RhSiP (space group Pmn21) by DFT-r2SCAN => bulk modulus 176 GPa
Pt3Si (space group C2/m) by DFT-r2SCAN => bulk modulus 219 GPa